First-principles data

r²SCAN predicts that PrPdSb₂(1 0 1) surface [#129] has a work function of 4.50 eV.
r²SCAN gives the (01-15) surface of Hf2Ni3Si [R-3m] (no spin) a work function of 3.99 eV.
r²SCAN gives Ti₃Mn₂Rh(1 0 0) surface [#123] a work function of 3.61 eV.
r²SCAN gives the (11-20) surface of UCo4B [P6/mmm] a work function of 4.27 eV.